Computed values

unsupported 6-cation-layer (101) slab cleaved from ferroelectric o-Hf$_{0.5}$Zr$_{0.5}$O$_{2}$ (Pca21), polar axis: c, ordering: alternate Hf/Zr planes, supercell: 1×2, O²⁻ transferred from negative to positive face: 1 per 74 Å²; r2SCAN+rVV10 (remark: not checked against measurements; the k-mesh can miss a band edge); IE (positive polar face) 6.74 eV; ionization energy of the negative polar surface 6.16 eV; E$_{vac}$ − E$_{CBM}$ at the positive polar face 2.84 eV; electron affinity χ of the negatively poled surface 2.26 eV; computed E$_{gap}$ (counting any surface states) 3.89 eV